Relaxed structures from a DFT study of Hf(MeCp)2N adsorbed on Hf/N-terminated HfN(100)

They can include metastable forms and reference structures, such as a clean host or a free molecule. Learned potentials proposed many of the starting structures, and made any amorphous part.

A slab (C12H14Hf61N61), relaxed in rev-vdW-DF2 with the first 60 atoms held:
148
Lattice="13.205 0 0 -6.2141 11.6514 0 0 0 27.5" pbc="T T F"
N 0.01 0 6
Hf 8.166 0.388 6
N 3.117 0.777 6
Hf 11.273 1.165 6
N 6.224 1.554 6
Hf 1.175 1.942 6
N 9.331 2.33 6
Hf 4.282 2.719 6
N -0.767 3.107 6
Hf 7.389 3.495 6
N 2.34 3.884 6
Hf 10.496 4.272 6
N 5.447 4.661 6
Hf 0.398 5.049 6
N 8.554 5.437 6
Hf 3.505 5.826 6
N -1.544 6.214 6
Hf 6.613 6.603 6
N 1.563 6.991 6
Hf -3.485 7.379 6
N 4.671 7.768 6
Hf -0.378 8.156 6
N 7.778 8.544 6
Hf 2.729 8.933 6
N -2.32 9.321 6
Hf 5.836 9.71 6
N 0.787 10.098 6
Hf -4.262 10.486 6
N 3.894 10.875 6
Hf -1.155 11.263 6
Hf 0.01 0 8.265
N 8.166 0.388 8.265
Hf 3.117 0.777 8.265
N 11.273 1.165 8.265
Hf 6.224 1.554 8.265
N 1.175 1.942 8.265
Hf 9.331 2.33 8.265
N 4.282 2.719 8.265
Hf -0.767 3.107 8.265
N 7.389 3.495 8.265
Hf 2.34 3.884 8.265
N 10.496 4.272 8.265
Hf 5.447 4.661 8.265
N 0.398 5.049 8.265
Hf 8.554 5.437 8.265
N 3.505 5.826 8.265
Hf -1.544 6.214 8.265
N 6.613 6.603 8.265
Hf 1.563 6.991 8.265
N -3.485 7.379 8.265
Hf 4.671 7.768 8.265
N -0.378 8.156 8.265
Hf 7.778 8.544 8.265
N 2.729 8.933 8.265
Hf -2.32 9.321 8.265
N 5.836 9.71 8.265
Hf 0.787 10.098 8.265
N -4.262 10.486 8.265
Hf 3.894 10.875 8.265
N -1.155 11.263 8.265
Hf 8.154 0.396 10.536
Hf 11.275 1.161 10.525
Hf 1.188 1.951 10.533
Hf 7.351 3.499 10.527
Hf 10.495 4.274 10.524
Hf 0.411 5.042 10.536
Hf 3.526 5.794 10.527
Hf 6.597 6.577 10.521
Hf -3.486 7.381 10.521
Hf -0.384 8.156 10.525
Hf 2.731 8.933 10.524
Hf 5.837 9.71 10.521
Hf -4.259 10.492 10.536
Hf -1.153 11.279 10.533
N 0.016 0.003 10.561
N 3.122 0.785 10.588
N 6.222 1.56 10.554
N 9.322 2.334 10.568
Hf 4.291 2.733 10.627
N -0.766 3.107 10.557
N 2.346 3.885 10.554
N 5.45 4.664 10.589
N 8.547 5.434 10.57
N -1.54 6.211 10.568
N 1.572 6.985 10.568
N 4.671 7.76 10.57
N 7.771 8.533 10.576
N -2.32 9.328 10.561
N 0.786 10.099 10.557
N 3.889 10.876 10.568
Hf 9.344 2.335 12.704
Hf -0.782 3.096 12.703
Hf 8.573 5.438 12.709
Hf -1.546 6.215 12.717
Hf 1.562 7.005 12.704
Hf 4.662 7.785 12.709
Hf 7.784 8.555 12.717
Hf -2.317 9.309 12.712
Hf 0.785 10.079 12.703
Hf 3.896 10.873 12.717
Hf 6.988 11.649 12.713
N 8.179 0.381 12.823
Hf 3.088 0.73 12.751
Hf 6.247 1.533 12.769
N 1.154 1.933 12.831
N 7.422 3.501 12.783
Hf 2.311 3.895 12.768
N 0.385 5.057 12.822
N 3.495 5.857 12.782
N 6.627 6.627 12.8
N -1.153 11.241 12.831
N 11.27 1.161 12.86
N 10.493 4.271 12.859
N -3.488 7.378 12.854
N -0.381 8.152 12.86
N 2.729 8.93 12.859
N 5.836 9.707 12.854
N -4.268 10.478 12.869
N 4.263 2.688 13.074
Hf 5.473 4.703 13.092
H 7.171 0.879 14.715
H 1.3 4.412 14.713
N 5.372 4.533 15.048
C 6.42 1.3 15.405
Hf 4.395 2.91 15.362
C 2.024 3.947 15.404
H 1.264 1.826 15.521
H -1.313 11.287 15.518
H 8.772 2.821 15.688
H 7.574 4.165 15.674
H 4.018 6.308 15.673
H 2.27 6.738 15.678
C 5.345 0.52 15.97
C 1.838 2.633 15.972
C 7.919 3.271 16.228
C 3.064 6.196 16.223
C 6.791 2.306 16.355
C 2.739 4.748 16.353
C 5.03 1.081 17.21
C 2.481 2.62 17.212
H 8.283 3.591 17.215
H 3.172 6.67 17.209
C 5.886 2.205 17.43
C 3.074 3.903 17.429
H 4.275 0.713 17.896
H 2.509 1.782 17.9
H 5.886 2.848 18.309
H 3.642 4.205 18.307

A slab (C12H14Hf61N61), relaxed in rev-vdW-DF2 with the first 60 atoms held:
148
Lattice="13.205 0 0 -6.2141 11.6514 0 0 0 27.5" pbc="T T F"
N 0.01 0 6
Hf 8.166 0.388 6
N 3.117 0.777 6
Hf 11.273 1.165 6
N 6.224 1.554 6
Hf 1.175 1.942 6
N 9.331 2.33 6
Hf 4.282 2.719 6
N -0.767 3.107 6
Hf 7.389 3.495 6
N 2.34 3.884 6
Hf 10.496 4.272 6
N 5.447 4.661 6
Hf 0.398 5.049 6
N 8.554 5.437 6
Hf 3.505 5.826 6
N -1.544 6.214 6
Hf 6.613 6.603 6
N 1.563 6.991 6
Hf -3.485 7.379 6
N 4.671 7.768 6
Hf -0.378 8.156 6
N 7.778 8.544 6
Hf 2.729 8.933 6
N -2.32 9.321 6
Hf 5.836 9.71 6
N 0.787 10.098 6
Hf -4.262 10.486 6
N 3.894 10.875 6
Hf -1.155 11.263 6
Hf 0.01 0 8.265
N 8.166 0.388 8.265
Hf 3.117 0.777 8.265
N 11.273 1.165 8.265
Hf 6.224 1.554 8.265
N 1.175 1.942 8.265
Hf 9.331 2.33 8.265
N 4.282 2.719 8.265
Hf -0.767 3.107 8.265
N 7.389 3.495 8.265
Hf 2.34 3.884 8.265
N 10.496 4.272 8.265
Hf 5.447 4.661 8.265
N 0.398 5.049 8.265
Hf 8.554 5.437 8.265
N 3.505 5.826 8.265
Hf -1.544 6.214 8.265
N 6.613 6.603 8.265
Hf 1.563 6.991 8.265
N -3.485 7.379 8.265
Hf 4.671 7.768 8.265
N -0.378 8.156 8.265
Hf 7.778 8.544 8.265
N 2.729 8.933 8.265
Hf -2.32 9.321 8.265
N 5.836 9.71 8.265
Hf 0.787 10.098 8.265
N -4.262 10.486 8.265
Hf 3.894 10.875 8.265
N -1.155 11.263 8.265
Hf 8.129 0.392 10.525
Hf 11.272 1.167 10.524
Hf 1.187 1.934 10.535
Hf 4.302 2.686 10.532
Hf 7.375 3.472 10.519
Hf 10.497 4.274 10.521
Hf 0.393 5.048 10.524
Hf 3.508 5.826 10.525
Hf 6.613 6.604 10.521
Hf -3.483 7.386 10.536
Hf -0.376 8.172 10.53
Hf 2.717 8.94 10.536
Hf 5.838 9.704 10.525
Hf -4.25 10.495 10.535
N 3.123 0.779 10.552
N 6.227 1.556 10.591
N 9.324 2.328 10.57
N -0.763 3.104 10.567
N 2.349 3.877 10.57
N 5.447 4.652 10.574
N 8.548 5.427 10.576
N -1.544 6.221 10.559
N 1.561 6.992 10.556
N 4.666 7.769 10.568
N 7.783 8.547 10.563
N -2.316 9.329 10.584
N 0.786 10.105 10.555
N 3.885 10.879 10.57
Hf -1.148 11.279 10.627
N -6.204 11.65 10.556
Hf 9.355 2.333 12.709
Hf -0.768 3.107 12.716
Hf 2.335 3.897 12.705
Hf 5.439 4.68 12.713
Hf 8.561 5.449 12.716
Hf -1.54 6.201 12.709
Hf 1.562 6.973 12.701
Hf 4.671 7.766 12.718
Hf 7.766 8.544 12.715
Hf -2.349 9.276 12.746
Hf 3.904 10.878 12.706
Hf 6.981 11.638 12.702
N 8.205 0.392 12.779
Hf 3.079 0.777 12.768
N 1.16 1.951 12.822
N 4.27 2.748 12.793
N 7.407 3.525 12.796
N -0.378 8.136 12.819
N 2.736 8.927 12.828
Hf 0.804 10.079 12.768
N -4.286 10.474 12.841
N 11.269 1.163 12.859
N 10.494 4.272 12.854
N 0.396 5.045 12.859
N 3.504 5.823 12.859
N 6.612 6.6 12.854
N -3.489 7.372 12.87
N 5.831 9.705 12.86
Hf 6.268 1.602 13.084
N -1.176 11.239 13.075
H 1.993 1.091 14.689
H 1.639 9.34 14.742
N 6.226 1.416 15.039
C 2.789 0.828 15.406
H -0.736 8.185 15.379
C 0.875 9.761 15.416
Hf -1.082 11.524 15.355
H 3.857 2.781 15.668
H 8.355 0.893 15.784
C -0.281 9.035 15.881
H 3.269 11.146 15.875
C 3.57 1.816 16.079
H -4.112 10.441 16.085
C -3.538 11.343 16.287
C 1.229 10.725 16.409
C 2.407 11.638 16.36
C -0.655 9.583 17.111
C 3.992 1.295 17.314
H 8.934 0.293 17.368
C 0.246 10.651 17.42
C -2.803 11.643 17.441
H -1.494 9.253 17.715
H 5.792 2.344 17.841
C 4.854 2.007 18.31
H -2.68 10.999 18.308
H 0.225 11.269 18.315
H 4.341 2.898 18.706
H 5.102 1.363 19.165

A slab (C12H14Hf61N61), relaxed in rev-vdW-DF2 with the first 60 atoms held:
148
Lattice="13.205 0 0 -6.2141 11.6514 0 0 0 27.5" pbc="T T F"
N 0.01 0 6
Hf 8.166 0.388 6
N 3.117 0.777 6
Hf 11.273 1.165 6
N 6.224 1.554 6
Hf 1.175 1.942 6
N 9.331 2.33 6
Hf 4.282 2.719 6
N -0.767 3.107 6
Hf 7.389 3.495 6
N 2.34 3.884 6
Hf 10.496 4.272 6
N 5.447 4.661 6
Hf 0.398 5.049 6
N 8.554 5.437 6
Hf 3.505 5.826 6
N -1.544 6.214 6
Hf 6.613 6.603 6
N 1.563 6.991 6
Hf -3.485 7.379 6
N 4.671 7.768 6
Hf -0.378 8.156 6
N 7.778 8.544 6
Hf 2.729 8.933 6
N -2.32 9.321 6
Hf 5.836 9.71 6
N 0.787 10.098 6
Hf -4.262 10.486 6
N 3.894 10.875 6
Hf -1.155 11.263 6
Hf 0.01 0 8.265
N 8.166 0.388 8.265
Hf 3.117 0.777 8.265
N 11.273 1.165 8.265
Hf 6.224 1.554 8.265
N 1.175 1.942 8.265
Hf 9.331 2.33 8.265
N 4.282 2.719 8.265
Hf -0.767 3.107 8.265
N 7.389 3.495 8.265
Hf 2.34 3.884 8.265
N 10.496 4.272 8.265
Hf 5.447 4.661 8.265
N 0.398 5.049 8.265
Hf 8.554 5.437 8.265
N 3.505 5.826 8.265
Hf -1.544 6.214 8.265
N 6.613 6.603 8.265
Hf 1.563 6.991 8.265
N -3.485 7.379 8.265
Hf 4.671 7.768 8.265
N -0.378 8.156 8.265
Hf 7.778 8.544 8.265
N 2.729 8.933 8.265
Hf -2.32 9.321 8.265
N 5.836 9.71 8.265
Hf 0.787 10.098 8.265
N -4.262 10.486 8.265
Hf 3.894 10.875 8.265
N -1.155 11.263 8.265
Hf 8.169 0.384 10.533
Hf 11.272 1.164 10.531
Hf 1.175 1.944 10.533
Hf 4.283 2.725 10.533
Hf 7.386 3.497 10.532
Hf 10.497 4.274 10.529
Hf 0.407 5.067 10.529
Hf 3.508 5.865 10.534
Hf 6.577 6.614 10.528
Hf -3.485 7.378 10.531
Hf -0.365 8.148 10.53
Hf 2.747 8.9 10.531
Hf 5.811 9.682 10.528
Hf -4.264 10.486 10.528
Hf -1.155 11.26 10.533
N 3.117 0.779 10.562
N 6.224 1.552 10.564
N 9.332 2.33 10.561
N -0.762 3.113 10.564
N 2.346 3.898 10.566
N 5.443 4.668 10.567
N 8.543 5.443 10.579
N -1.541 6.215 10.576
N 1.572 6.997 10.626
N 4.668 7.767 10.576
N 7.768 8.541 10.582
N -2.318 9.319 10.565
N 0.796 10.09 10.569
N 3.891 10.865 10.567
N 6.991 11.639 10.573
Hf 0.02 0.014 12.713
Hf 3.117 0.772 12.714
Hf 6.226 1.548 12.712
Hf 9.331 2.339 12.71
Hf -0.771 3.108 12.713
Hf 2.335 3.875 12.711
Hf 5.446 4.652 12.736
Hf 8.563 5.432 12.718
Hf -1.553 6.216 12.732
Hf 7.779 8.543 12.72
N 2.725 8.971 12.749
Hf -2.323 9.322 12.714
Hf 0.782 10.092 12.722
Hf 3.892 10.891 12.734
N 8.163 0.388 12.842
N 4.277 2.715 12.842
N 0.398 5.049 12.844
N 3.51 5.798 12.761
N 6.615 6.602 12.803
N -0.384 8.158 12.843
N 5.84 9.715 12.793
N 11.277 1.166 12.854
N 1.172 1.942 12.861
N 7.388 3.499 12.862
N 10.495 4.273 12.864
Hf 1.527 6.98 12.886
N -3.496 7.378 12.864
N -4.272 10.484 12.859
N -1.158 11.26 12.866
Hf 4.627 7.767 13.212
H 4.994 3.803 15.046
H 0.976 10.248 15.036
H 2.225 4.215 15.095
H 5.513 5.585 15.074
N 4.474 7.775 15.138
H 4.497 10.182 15.095
H 3.327 11.622 15.06
C 5.144 4.712 15.663
C 3.805 10.835 15.679
C 2.542 4.822 15.945
C 1.462 9.713 15.86
Hf 2.788 7.412 16.033
C 2.761 10.001 16.346
H 5.946 4.468 16.377
C 3.874 5.077 16.361
H 4.439 11.368 16.404
H -0.271 8.596 16.736
C 0.757 8.94 16.824
H 0.559 5.166 16.931
C 1.643 5.251 16.963
C 3.787 5.743 17.618
C 2.882 9.339 17.603
C 1.624 8.742 17.913
C 2.418 5.793 18.005
H 4.637 6.069 18.213
H 3.754 9.382 18.253
H 1.379 8.218 18.83
H 2.042 6.188 18.942

A slab (C12H14Hf61N61), relaxed in rev-vdW-DF2 with the first 60 atoms held:
148
Lattice="13.205 0 0 -6.2141 11.6514 0 0 0 27.5" pbc="T T F"
N 0.01 0 6
Hf 8.166 0.388 6
N 3.117 0.777 6
Hf 11.273 1.165 6
N 6.224 1.554 6
Hf 1.175 1.942 6
N 9.331 2.33 6
Hf 4.282 2.719 6
N -0.767 3.107 6
Hf 7.389 3.495 6
N 2.34 3.884 6
Hf 10.496 4.272 6
N 5.447 4.661 6
Hf 0.398 5.049 6
N 8.554 5.437 6
Hf 3.505 5.826 6
N -1.544 6.214 6
Hf 6.613 6.603 6
N 1.563 6.991 6
Hf -3.485 7.379 6
N 4.671 7.768 6
Hf -0.378 8.156 6
N 7.778 8.544 6
Hf 2.729 8.933 6
N -2.32 9.321 6
Hf 5.836 9.71 6
N 0.787 10.098 6
Hf -4.262 10.486 6
N 3.894 10.875 6
Hf -1.155 11.263 6
Hf 0.01 0 8.265
N 8.166 0.388 8.265
Hf 3.117 0.777 8.265
N 11.273 1.165 8.265
Hf 6.224 1.554 8.265
N 1.175 1.942 8.265
Hf 9.331 2.33 8.265
N 4.282 2.719 8.265
Hf -0.767 3.107 8.265
N 7.389 3.495 8.265
Hf 2.34 3.884 8.265
N 10.496 4.272 8.265
Hf 5.447 4.661 8.265
N 0.398 5.049 8.265
Hf 8.554 5.437 8.265
N 3.505 5.826 8.265
Hf -1.544 6.214 8.265
N 6.613 6.603 8.265
Hf 1.563 6.991 8.265
N -3.485 7.379 8.265
Hf 4.671 7.768 8.265
N -0.378 8.156 8.265
Hf 7.778 8.544 8.265
N 2.729 8.933 8.265
Hf -2.32 9.321 8.265
N 5.836 9.71 8.265
Hf 0.787 10.098 8.265
N -4.262 10.486 8.265
Hf 3.894 10.875 8.265
N -1.155 11.263 8.265
Hf 8.168 0.405 10.532
Hf 11.259 1.175 10.538
Hf 1.177 1.937 10.524
Hf 4.294 2.728 10.533
Hf 10.458 4.274 10.53
Hf 0.397 5.051 10.524
Hf 3.517 5.82 10.534
Hf 6.633 6.571 10.526
Hf -3.5 7.354 10.52
Hf -0.379 8.157 10.521
Hf 2.724 8.932 10.526
Hf 5.837 9.71 10.524
Hf -4.261 10.487 10.521
Hf -1.153 11.269 10.536
N 0.005 0.002 10.567
N 3.122 0.78 10.561
N 6.229 1.562 10.585
N 9.329 2.336 10.552
N -0.777 3.112 10.571
Hf 7.4 3.509 10.628
N 2.341 3.883 10.556
N 5.454 4.663 10.557
N 8.556 5.441 10.592
N -1.551 6.21 10.573
N 1.567 6.988 10.567
N 4.678 7.761 10.568
N 7.778 8.537 10.569
N -2.327 9.31 10.576
N 0.787 10.105 10.56
N 3.892 10.876 10.558
Hf 0.011 -0.001 12.717
Hf 3.103 0.775 12.712
Hf 6.194 1.507 12.747
Hf -0.752 3.111 12.706
Hf 2.323 3.873 12.701
Hf -1.523 6.216 12.714
Hf 1.561 6.992 12.717
Hf 4.67 7.78 12.705
Hf 7.769 8.563 12.708
Hf -2.314 9.333 12.716
Hf 0.789 10.085 12.71
Hf 3.892 10.857 12.704
N 8.167 0.367 12.823
N 11.284 1.157 12.829
Hf 9.35 2.313 12.774
N 4.261 2.71 12.833
N 10.531 4.279 12.793
Hf 5.414 4.67 12.77
N 3.491 5.833 12.819
N 6.601 6.633 12.775
N -3.469 7.406 12.798
N 1.172 1.938 12.859
N 0.396 5.048 12.858
N -0.381 8.156 12.854
N 2.726 8.929 12.86
N 5.836 9.706 12.859
N -4.263 10.484 12.854
N -1.161 11.255 12.87
N 7.367 3.469 13.067
Hf 8.584 5.487 13.09
H 10.264 1.786 14.728
H 4.314 5.085 14.715
N 8.46 5.331 15.046
Hf 7.521 3.691 15.349
H 8.069 0.319 15.401
C 9.446 2.105 15.4
C 5.071 4.697 15.414
H 5.248 7.504 15.521
H 4.454 2.537 15.62
H 7.012 7.129 15.565
C 8.464 1.184 15.928
C 5.003 3.388 16.018
C 6.051 7.014 16.104
C 5.777 5.565 16.301
C 9.712 3.067 16.433
H 10.438 3.874 16.371
H 6.126 7.542 17.066
C 8.119 1.614 17.207
C 5.7 3.454 17.231
C 6.215 4.779 17.384
C 8.88 2.787 17.532
H 7.379 1.146 17.852
H 5.815 2.643 17.942
H 6.805 5.147 18.219
H 9.172 4.545 18.746
C 8.904 3.485 18.856
H 7.938 3.421 19.376
H 9.657 3.02 19.514

A slab (C12H14Hf61N61), relaxed in rev-vdW-DF2 with the first 60 atoms held:
148
Lattice="13.205 0 0 -6.2141 11.6514 0 0 0 27.5" pbc="T T F"
N 0.01 0 6
Hf 8.166 0.388 6
N 3.117 0.777 6
Hf 11.273 1.165 6
N 6.224 1.554 6
Hf 1.175 1.942 6
N 9.331 2.33 6
Hf 4.282 2.719 6
N -0.767 3.107 6
Hf 7.389 3.495 6
N 2.34 3.884 6
Hf 10.496 4.272 6
N 5.447 4.661 6
Hf 0.398 5.049 6
N 8.554 5.437 6
Hf 3.505 5.826 6
N -1.544 6.214 6
Hf 6.612 6.602 6
N 1.564 6.991 6
Hf -3.485 7.379 6
N 4.671 7.768 6
Hf -0.378 8.156 6
N 7.778 8.544 6
Hf 2.729 8.933 6
N -2.32 9.321 6
Hf 5.836 9.71 6
N 0.787 10.098 6
Hf -4.262 10.486 6
N 3.894 10.875 6
Hf -1.155 11.263 6
Hf 0.01 0 8.265
N 8.166 0.388 8.265
Hf 3.117 0.777 8.265
N 11.273 1.165 8.265
Hf 6.224 1.554 8.265
N 1.175 1.942 8.265
Hf 9.331 2.33 8.265
N 4.282 2.719 8.265
Hf -0.767 3.107 8.265
N 7.389 3.495 8.265
Hf 2.34 3.884 8.265
N 10.496 4.272 8.265
Hf 5.447 4.661 8.265
N 0.398 5.049 8.265
Hf 8.554 5.437 8.265
N 3.505 5.826 8.265
Hf -1.544 6.214 8.265
N 6.612 6.602 8.265
Hf 1.564 6.991 8.265
N -3.485 7.379 8.265
Hf 4.671 7.768 8.265
N -0.378 8.156 8.265
Hf 7.778 8.544 8.265
N 2.729 8.933 8.265
Hf -2.32 9.321 8.265
N 5.836 9.71 8.265
Hf 0.787 10.098 8.265
N -4.262 10.486 8.265
Hf 3.894 10.875 8.265
N -1.155 11.263 8.265
Hf 8.167 0.39 10.525
Hf 11.284 1.168 10.527
Hf 1.182 1.948 10.482
Hf 4.279 2.746 10.525
Hf 7.372 3.508 10.516
Hf 10.504 4.267 10.53
Hf 0.405 5.04 10.519
Hf 6.592 6.581 10.526
Hf -3.483 7.381 10.525
Hf -0.378 8.156 10.543
Hf 2.73 8.928 10.525
Hf 5.828 9.699 10.543
Hf -4.263 10.495 10.529
Hf -1.167 11.264 10.524
N 0.012 -0.001 10.578
N 3.122 0.79 10.611
N 6.218 1.558 10.575
N 9.329 2.333 10.581
N -0.76 3.109 10.604
N 2.345 3.888 10.571
N 5.448 4.656 10.597
N 8.554 5.437 10.568
Hf 3.516 5.81 10.59
N -1.541 6.209 10.567
N 1.566 6.976 10.58
N 4.666 7.75 10.578
N 7.774 8.539 10.58
N -2.325 9.326 10.571
N 0.784 10.103 10.557
N 3.896 10.879 10.56
N 1.156 1.901 12.622
Hf 0.008 0.005 12.746
Hf 6.225 1.527 12.709
Hf 9.344 2.332 12.719
N 4.301 2.7 12.721
Hf 8.581 5.446 12.708
Hf -1.558 6.211 12.713
Hf 1.506 7.032 12.743
Hf 4.675 7.812 12.746
Hf 7.784 8.547 12.72
Hf -2.313 9.325 12.724
Hf 0.786 10.113 12.702
Hf 3.888 10.883 12.707
Hf 3.069 0.786 12.819
N 11.267 1.159 12.841
Hf -0.738 3.084 12.806
N 7.418 3.478 12.808
N 0.383 5.069 12.772
N 6.637 6.61 12.787
N 2.716 8.945 12.812
N -4.263 10.477 12.837
N 8.169 0.397 12.859
Hf 2.269 3.812 12.854
N 10.508 4.268 12.879
N 3.476 5.815 12.906
N -3.492 7.385 12.859
N -0.39 8.168 12.884
N 5.833 9.708 12.888
N -1.169 11.279 12.858
Hf 5.516 4.627 13.069
N 5.216 4.734 15.033
Hf 3.462 5.469 15.106
H 4.044 8.728 15.14
C 0.65 3.211 15.203
C 2.133 3.383 15.207
H 1.386 8.135 15.162
C 2.65 1.975 15.253
H 4.794 2.302 15.321
C 1.538 1.096 15.393
C 0.333 1.84 15.389
H -0.034 4.039 15.414
H 1.622 0.03 15.619
H -0.663 1.439 15.585
H 4.293 0.6 15.659
C 2.164 7.629 15.74
C 3.577 7.915 15.704
C 4.025 1.663 15.784
H 2.52 3.933 16.167
H 6.269 7.568 16.275
C 1.939 6.724 16.8
C 4.208 7.194 16.761
H 4.066 1.882 16.87
H 0.977 6.298 17.081
C 5.655 7.274 17.139
C 3.193 6.442 17.418
H 6.028 6.303 17.49
H 5.807 8.019 17.937
H 3.35 5.78 18.268
